Simulation summary

surface reaction TiHN(ads) → TiH(ads) + N(ads) on TiN(100) with mixed N/Ti termination | rev-vdW-DF2 (remark: the saddle has no imaginary mode on a rigid slab) | transition-state Ti–N bond length for the bond being broken 3.33 angstrom | total net Bader charge of the adsorbed species in the TS geometry -0.42 e | ΔZPE‡ (forward) -0.02 eV